[CCSD(T)//ωB97X-D3(BJ)] gaseous GaFCl2, name: dichlorofluorogallium: IE_v = 12.41 eV
[ωB97M-V//ωB97X-D3(BJ)] gaseous HfCp2F2, name: bis(cyclopentadienyl)difluorohafnium (remark: not checked against measurements): IE_v = 8.76 eV, adiabatic ionization potential = 8.39 eV
[PBE0-D3(BJ)//ωB97X-D3(BJ)] gaseous ZnCpEt, name: (cyclopentadienyl)(ethyl)zinc (remark: not checked against measurements): IE_v = 8.49 eV, adiabatic ionization energy (AIE) including structural rearrangement of the cation = 8.04 eV
[r²SCAN-D4//ωB97X-D3(BJ)] gaseous PO2, name: phosphorus dioxide (remark: not checked against measurements): IE_v = 11.65 eV, adiabatic ionization potential = 10.88 eV, EA_vert = 2.74 eV, AEA = 3.10 eV, VDE (anion) = 3.33 eV
[CCSD(T)//ωB97X-D3(BJ)] gaseous TeHBr, name: bromohydridotellurium (remark: not checked against measurements): IE_v = 8.77 eV, adiabatic ionization potential = 8.76 eV, EA_vert = 0.76 eV, AEA = 1.79 eV, VDE (anion) = 2.54 eV
[r²SCAN-D4//ωB97X-D3(BJ)] gaseous Fe(C4H6)(CO)3, name: (butadiene)tricarbonyliron (remark: not checked against measurements): IE_v = 8.25 eV, adiabatic ionization potential = 7.80 eV
[ωB97M-V//ωB97X-D3(BJ)] gaseous GeMeI2, name: diiodo(methyl)germanium (remark: not checked against measurements): IE_v = 8.06 eV, adiabatic ionization potential = 7.23 eV, AEA = 3.13 eV
[B2GP-PLYP-D3(BJ)//ωB97X-D3(BJ)] gaseous Ti(NMe2)(OH), name: (dimethylamido)(hydroxo)titanium (remark: not checked against measurements): IE_v = 6.24 eV, adiabatic ionization potential = 6.09 eV